DFT-PBEsol run on Cs2KRbCa4Sb4 [#107] finished: static dielectric constant ε0 = 12.3